Task: estimate the DFT (PBEsol) result for Ga3BN3P (space group P3m1).
Answer: lowest zone-center optical phonon frequency (negative if imaginary) 99.92 cm^-1

Task: estimate the DFT (LDA) result for rhombohedral manganese disulfide (MnS2) (space group R-3m) (+3.6% isotropic strain within the (0001) plane).
Answer: lowest zone-center optical phonon frequency (negative if imaginary) 268.1 cm^-1

Task: estimate the PET-OMat-S (machine-learned potential) result for tetragonal Sc3Ni2Ga (space group P4/mmm).
Answer: formation energy from the elements -0.54 eV per atom

Task: estimate the DFT (r2SCAN) result for orthorhombic LaGeN2F (space group Cmcm) (-2.4% [100] uniaxial strain).
Answer: ΔE vs. the undeformed cell 3.511 meV atom⁻¹ and longitudinal stress in uniaxial tension (+) or compression (−) -2.968 GPa

Q: What does r2SCAN+rVV10 give for monoclinic Sn2PtSe5S (space group Cm)?
A: The formation energy from the elements is -0.49 eV per atom.

Task: estimate the hybrid DFT (HSE06) result for tetragonal MgCdZn2 (space group I4/mmm).
Answer: formation energy from the elements 0.00 eV per atom

Task: estimate the mTASK result for monoclinic Sr2CaSnTeSe3 (space group Pm).
Answer: calculated bandgap 2.86 eV

Task: estimate the BEEF-vdW result for trigonal Cd3Zn3S5Te (space group P3m1).
Answer: formation energy from the elements -0.66 eV per atom

Q: What does DFT (r2SCAN) give for tetragonal Ba2CaGaO (space group P4/mmm)?
A: The calculated bandgap is 0.00 eV.

Task: estimate the HISS result for cubic V6IrGe (space group Pm-3).
Answer: calculated bandgap 0.00 eV

Q: What does DFT (r2SCAN) give for orthorhombic Ga3Al2AsSb4 (space group Imm2)?
A: The lowest zone-center optical phonon frequency (negative if imaginary) is 48.86 cm^-1.

Task: estimate the HISS result for MgCd3Te4 (space group Pmm2) (+3.6% shear strain between [001] and [010]).
Answer: calculated bandgap 2.20 eV

Task: estimate the PET-OMat-S (machine-learned potential) result for L12 Ni3Co (space group Pm-3m) (+2.4% isotropic strain within the (001) plane).
Answer: V/N 11.0 Å³ per atom

Task: estimate the DFT (PBEsol) result for hexagonal ZrCuAl (space group P6_3/mmc).
Answer: elastic stiffness coefficient c33 148.8 GPa, elastic stiffness coefficient c44 80.79 GPa, direction-averaged Drude plasma frequency 3.772 eV, in-plane Drude plasma frequency 3.397 eV, c-axis Drude plasma frequency 4.429 eV and direction-averaged ρλ 11.53 10⁻¹⁶ Ω m²

Task: estimate the DD-r2SCANH result for CsCaAt3 (space group P63/mmc).
Answer: calculated min. direct gap 4.757 eV

Q: What does HISS give for monoclinic Sc4CB (space group P2/m)?
A: The calculated bandgap is 0.00 eV.